First-principles data

non-crystalline Si3N4 with 4.3 surface NH2 and 4.3 surface NH per square nanometer, reaction N-H* + MoO2(acac)2 → N-MoO2(acac)* + Hacac (MoO2(acac)2 = bis(acetylacetonato)dioxomolybdenum), 2.33 nm² surface unit cell, gas-phase pressure of 10 Pa
functional: transition-state theory on r2SCAN+rVV10
remark: this method missed its lab check on sticking probabilities; a lower path may exist; its edge-sharing tetrahedra may be unusually reactive; one patch of a glass that a learned potential made; the slab has a lower form
log10(r_net / s⁻¹) per site at 150 °C, competing reactions neglected: 3.0
log10(r_net / s⁻¹) per site at 250 °C, competing reactions neglected: 1.9
log10(r_net / s⁻¹) per site at 350 °C, competing reactions neglected: 1.1
log10(r_net / s⁻¹) per site at 450 °C, competing reactions neglected: 0.6

HfO2/SiO2/(001) Si heterostructure, O atom (bonded to 3 Hf at 1.97 to 2.27 Å; 3.6 Å into the amorphous HfO2 from the SiO2/HfO2 interface nearest the channel's lower face) in a stack
functional: HSE06
remark: one small model of the interface
ground-state IAO charge of O: -0.74 e

gaseous GeF4(PMe3), name: tetrafluoro(trimethylphosphine)germanium
functional: ωB97M-V//ωB97X-D3(BJ)
Ge 4s character of the excess-electron orbital in the fragmented anion: 38 %
F 2p character of the excess-electron orbital in the fragmented anion: 35 %
Ge 4p character of the excess-electron orbital in the fragmented anion: 21 %
fraction of the fragmented anion's excess-electron orbital lying outside the occupied free-atom shells: 5 %
⟨r²⟩^(1/2) of the extra electron's orbital in the dissociated anion: 1.7 Å

Si0.5Ge0.5(100), with OH on each dimer's Si and H on its Ge, on alternate sides of the row, after replacing 3.3 OH per nm² by F, 1.23 nm² surface cell
functional: r2SCAN+rVV10
remark: from a provisional projection; one random arrangement of the alloy
bond-averaged ICOHP before surface treatment for the surviving backbonds to Ge and Si of a surface Si atom to which the treatment attaches 1 F: -5.37 eV
⟨ICOHP⟩ after modification (intact back bonds to Ge and Si, surface Si with 1 added F): -5.45 eV

H_i near the SiO2/Si-strained Si0.75Ge0.25(001) interface, depth 3.9 Å in Si0.75Ge0.25 (interface 2), 2-fold Si coordination for q = +1, 1-fold for q = -1
functional: r²SCAN
remark: one site in one model; the same calculation in HSE06 missed its lab check
Fermi level position above the Si0.75Ge0.25 VBM where the stable charge state changes between +1 and -1: 0.28 eV

reduced-density amorphous InGaZnO4 (ρ = 5.53 g cm⁻³), Ga atom (bonded to 4 O; 3.13 Å from the defect) at an O vacancy holding two H (charge 0; as two H on metals; the missing O was bonded to 3 In and 1 Ga; nearest metals Ga at 1.9 Å, In at 2.3 Å, In at 2.4 Å, In at 2.8 Å and In at 3.6 Å)
functional: LAK on r2SCAN geometries
remark: such values missed their lab check; a learned potential made the glass; includes a lasting rearrangement of the glass
NQCC C_Q for Ga-71: -14.1 MHz

decomposition of surface-bound Mo(CH3)Cl to surface-bound Mo(CH3) and chlorine adatom on Mo(321)
functional: r2SCAN+rVV10//rev-vdW-DF2
remark: this method puts whole depositions too far uphill
surface reaction energy ΔE, each adsorbate in its own cell: -0.38 eV

pristine W(110), reaction SiMe3(NEt2) → SiMe3* + NEt2* (SiMe3(NEt2) = (diethylamino)trimethylsilane), 1.13 nm² surface unit cell, gas-phase pressure of 10 Pa
functional: transition-state theory on rev-vdW-DF2//r2SCAN+rVV10
remark: this method missed its lab check on sticking probabilities; with estimated vibrations
log10 of the forward rate constant from the adsorbed state (s⁻¹) at 250 °C: 4.4

a free-standing (111) film of 2 cation layers cut from monoclinic (P21/c) Hf0.5Zr0.5O2, Hf and Zr in alternate planes, with 4 × (O replaced by 2 F) on each face per 49 Å² cell
functional: r2SCAN+rVV10
remark: not checked against measurements; it may have no barrier to the lower form; only metastable
eff. coordination no., cation layer 1 from the higher-vacuum-level side: 6.3
eff. coordination no., cation layer 2 from the higher-vacuum-level side: 6.3

NH3 adlayer on the Si-terminated ZrSi2(021) surface (c < a < b), surface cell area 0.92 nm²
functional: harmonic free energies on r2SCAN+rVV10//rev-vdW-DF2
remark: not checked against measurements; rough, and ignores reactions
θeq at 200 °C and 10 Pa NH3: 0.0 per nm²
θeq at 300 °C and 10 Pa NH3: 0.0 per nm²
θeq at 400 °C and 10 Pa NH3: 0.0 per nm²

Ir(111), with a quarter layer of O in fcc hollows (2×2), C atom (in CH3; bonded to 3 H, and to O of the surface) of reacted SiMe3(NMe2) (split into C4H12NSi (on Ir and O) and CH3 (on O)), coverage 0.98 per nm²
functional: RPBE ΔSCF on r2SCAN+rVV10 geometries
remark: not checked against measurements; other products may be lower
C 1s binding energy plus the adsorbate-free surface's work function, minus the 1s binding energy of C bonded to 3 H and one Si in gas-phase Me3SiNMe2: 1.92 eV

the gas-phase dissociative electron attachment e⁻ + AlH3(NMe3) → AlH3⁻ + NMe3
functional: PBE0-D3(BJ)//ωB97X-D3(BJ)
remark: not checked against measurements
thermochemical threshold Eth(0 K): 0.88 eV

clean Ge(001)-(2×1), reaction SiH4(g) → SiH3* + H* (dissociative adsorption; SiH3 goes to the Ge atom and H to the Ga atom) at the two atoms of one dimer (bare Ge and bare Ga), 2.56 nm² surface cell
functional: r2SCAN+rVV10
remark: not checked against measurements
precursor-state adsorption energy before reaction (negative = bound): -0.32 eV
ΔE_rxn from the separated reactants to the product: -0.98 eV

near-interface oxygen vacancy in a-Al2O3/a-InGa3Zn2O8, 6.7 Å into the amorphous InGa3Zn2O8 from interface 2, total charge 0, reaction: the O vacancy + H2 → 2 H on its cations
functional: HSE06
remark: one path at one site in one model; not checked against measurements
forward barrier height: 1.22 eV
activation energy of the reverse reaction: 0.88 eV
energy of reaction (final minus initial state): 0.34 eV

In-doped layered hexagonal AlN (33.3% of cation sites, layers held flat), +2% biaxial strain relative to the wurtzite phase's (0001) plane, one Al32In16N48 SQS cell
functional: r2SCAN+rVV10
remark: not checked against measurements
relative energy with respect to the wurtzite film: 394.0 meV per formula unit

an isolated pair of neutral H and Ru atoms, lowest electronic state found, relative to the separate atoms
functional: scalar-relativistic CCSD(T)
remark: not checked against measurements
E_int at R = 0.6 Å: 58.63 eV
E_int at R = 0.7 Å: 32.41 eV
E_int at R = 0.8 Å: 17.82 eV
E_int at R = 0.9 Å: 9.330 eV
E_int at R = 1 Å: 4.223 eV
E_int at R = 1.1 Å: 1.111 eV

an isolated pair of neutral Al and Rb atoms, lowest electronic state found, positive if the Rb end is positive
functional: scalar-relativistic r2SCAN
μ at 0.5 Å separation: 2.39 D
μ at 0.6 Å separation: 3.33 D
μ at 0.7 Å separation: 3.66 D
μ at 0.8 Å separation: 3.69 D
μ at 0.9 Å separation: 5.09 D
μ at 1 Å separation: 5.87 D

MgNiGe (Pnma, no. 62)
functional: r2SCAN + spin-orbit coupling
remark: not checked against measurements
AFS (sum of spin-up and spin-down): 21.7 Å⁻²
vF (Fermi-surface average): 6.06 ×10⁵ m/s
g(EF), electronic density of states per atom at the Fermi level: 0.386 states/(eV atom)

α-Al2O3 (R-3c), interstitial Ir, net spin 1 μB at charge 0 and 0 μB at charge -1, in a metastable form at charge 0
functional: r²SCAN
remark: one charge is never the lowest (negative U); such values missed their lab check
emission FWHM at 0 K for electron capture in charge state 0: 0.57 eV
emission bandwidth at 0 K for hole capture by a center of charge -1: 0.59 eV

amorphous 3:1:1 indium-gallium-zinc oxide, O atom (bonded to 2 In and 2 Zn; 2.83 Å from the defect) at interstitial H (charge -1; as H on metal; nearest metals In at 1.8 Å, Ga at 1.9 Å, In at 2.8 Å, In at 3.0 Å and In at 3.2 Å)
functional: r²SCAN
remark: such values missed their lab check; a learned potential made the glass; usually not the lowest form at this charge
electric quadrupole coupling constant C_Q of the O-17 nucleus: 3.23 MHz
electric field gradient asymmetry parameter: 0.68

gaseous Mo(cod)(CO)2, name: dicarbonyl(1,5-cyclooctadiene)molybdenum
functional: ωB97M-V//ωB97X-D3(BJ)
remark: not checked against measurements
IP_vert: 6.48 eV
AIE: 6.20 eV
EA_v: 0.78 eV
adiabatic electron affinity: 1.05 eV
VDE of the anion: 1.40 eV

adsorbed AlH2(acac) on the mixed Al/Ir-terminated IrAl(110) surface, acac: acetylacetonate
functional: detailed balance with unit sticking on optB88-vdW//rev-vdW-DF2
remark: the same calculation in rev-vdW-DF2 missed its lab check on binding energies; a bond is so stretched that an adsorbate may be little more than its pieces
log10 of the rate constant for desorption in s⁻¹ at 200 °C: -19.0
log10 of the rate constant for desorption in s⁻¹ at 300 °C: -12.6
log10 of the rate constant for desorption in s⁻¹ at 400 °C: -8.1

gaseous Mo(allyl)2, name: bis(allyl)molybdenum
functional: ωB97M-V//ωB97X-D3(BJ)
remark: a ground state's spin is unsure
proportion of Mo 4d character in the vertically ionised molecular orbital: 64 %
proportion of C 2p character in the vertically ionised molecular orbital: 27 %
proportion of H 1s character in the vertically ionised molecular orbital: 5 %
hole-orbital RMS radius (vertical ionisation): 1.8 Å

polar Pca2₁ phase of Hf0.5Zr0.5O2 with 3.12 cat.% Mg and compensating vacancies on 1.56% of O sites, (111) epitaxial film, biaxial strain of +1%, alloy modelled by one Zr16Hf15MgO63 SQS, spatially uniform switching via a tetragonal structure
functional: PBEsol
remark: the same calculation in r2SCAN+rVV10 missed its lab check; the tetragonal structure is distorted; real films switch at far lower fields
homogeneous-switching coercive field from the path's steepest slope, forward: 11.1 MV/cm
intrinsic Ec from the steepest slope of the path (backward): 10.5 MV/cm

gaseous Ir(SiH3)(CO), name: carbonyl(silyl)iridium
functional: ωB97X-D3(BJ)
vibrational zero-point energy: 0.918 eV
lowest harmonic vibrational frequency: 96 1/cm
highest ν_harm: 2232 1/cm

gaseous RuCpCl, name: chloro(cyclopentadienyl)ruthenium
functional: binary-encounter-Bethe (BEB) theory on Hartree-Fock orbitals with an ωB97M-V threshold
remark: not checked against measurements; Hartree-Fock's electronic state may differ from DFT's
peak electron-impact total ionization cross section (TICS): 18.8 Å²
energy of the electron-impact ionisation cross-section maximum: 76 eV

short-circuited capacitor of tetragonal P4mm BaTiO3(001) with Rh-terminated RhAl(001) electrodes, 16 cation planes thick, ending in TiO2 below and BaO above, CsCl-type RhAl strained to fit the film, abrupt single-domain model, polarized toward the top interface, reached by spontaneous reversal from the opposite polarity
functional: r2SCAN+rVV10
remark: not checked against measurements
mean out-of-plane polar shift between the cation and anion sublattices in the bulk: 0.14 Å

monoclinic zirconium(IV) oxide (P21/c, no. 14), Zr interstitial, charge -1, spin 1/2, about C1 symmetry, nucleus: Zr with 7 O at 2.14 to 2.31 Å and 1 Zr at 2.67 Å, with the most spin
functional: HSE06
net spin within the atom's Voronoi cell: 0.305 electrons
atomic s spin population ρs (PAW sphere): 0.030 electrons
net p-electron spin within the atom's projector augmented-wave sphere: 0.004 electrons
d-projected spin magnetization within the atom's PAW sphere: 0.207 electrons
f component of the site's PAW-sphere spin magnetisation: 0.001 electrons

β-gallium sesquioxide (C2/m, no. 12), La at the Ga position, octahedral Ga position, charge q = 0, defect density 1e20 cm⁻³, isotropic average
functional: r2SCAN + T-matrix and Boltzmann transport
remark: this method missed its lab check
lattice thermal conductivity at 300 K with a boundary scattering length of 20 nm: 5.11 W m⁻¹ K⁻¹
lattice thermal conductivity at 300 K with a boundary scattering length of 100 nm: 7.51 W m⁻¹ K⁻¹
lattice thermal conductivity at 300 K with a boundary scattering length of 1000 nm: 10.4 W m⁻¹ K⁻¹

polar o-HfO2 with 6.25% of the cations replaced by Si, (111) thin film under -2% epitaxial strain, equal biaxial, one Hf30Si2O64 SQS supercell, single-domain, Cartesian 1 along the longest lattice vector of the polar cell, 3 along +P with fluorite as the zero of polarization
functional: PBEsol
remark: not checked against measurements
piezoelectric modulus d33,f of a laterally clamped film along the surface normal: -9.30 pm/V

baddeleyite-type hafnium(IV) oxide, P at the O position, lowest-energy configuration for each charge state
functional: HSE06
remark: not checked against measurements
Ω_rel for q = +1 with EF at the valence-band maximum: 7.1 Å3
relaxation volume in charge state +1 with the Fermi level at the conduction band minimum: 7.2 Å3
dE_f/dε_∥ ((001) biaxial strain, tension positive, charge state +1, EF = E_VBM): -254 meV/%
dE_f/dε (uniaxial stress ∥ [100], tensile ε > 0, q = +1, EF = E_VBM): -44 meV/%

RuCp2 adsorbed on bare α-quartz SiO2(0001), closed by siloxane bridges, intact molecule, surface coverage 0.70 nm^-2
functional: RPA+rSE@PBEsol//r2SCAN+rVV10
remark: not checked against measurements
Ead (negative values indicate attraction to the surface): -0.41 eV